Formula	Case	Theory	Remark	Result
Si(100)-(2×1) surface with one OH and one H per dimer and all OH groups aligned on one side of the row	reaction Si-H* + Ru(dmbd)(CO)3 → Si-Ru(CO)3(dmbd·H)* (Ru(dmbd)(CO)3 = tricarbonyl(2,3-dimethylbutadiene)ruthenium), at a gas pressure of 10 Pa, in a 1.18 nm² simulation cell	transition-state theory on r2SCAN+rVV10	this method missed its lab check on sticking probabilities; the product can fall back, so it assumes a further step that takes 1 s; the saddle may be that of another motion; with estimated vibrations	log10(net TOF / s⁻¹) at 150 °C, without competing reactions -11.7; log10(net TOF / s⁻¹) at 250 °C, without competing reactions -11.9; log10(net TOF / s⁻¹) at 350 °C, without competing reactions -12.5; log10(net TOF / s⁻¹) at 450 °C, without competing reactions -12.8
amorphous SiO₂ film surface with an areal OH density of 4.1/nm²	bis(ethylcyclopentadienyl)ruthenium adsorbed on a full inhibitor layer of phenylphosphonic acid (bound by PhPO3H2 + OH* → PC6H6O3* + H2O; 3.4 per nm²), simulation cell cross-section 1.45 nm²	transition-state theory on r2SCAN+rVV10	not checked against measurements; one patch of a glass that a learned potential made; the slab has a lower form; with estimated vibrations	Arrhenius activation energy of molecular desorption at 250 °C 0.57 eV; log10 of the pre-exponential factor for molecular desorption in s⁻¹ at 250 °C 18.2; log10(k_des/s⁻¹) for molecular desorption at 150 °C 11.4; log10(k_des/s⁻¹) for molecular desorption at 250 °C 12.7